r2SCAN run on B19 PtV (Pmma, No. 51) finished: computed bandgap = 0.0 eV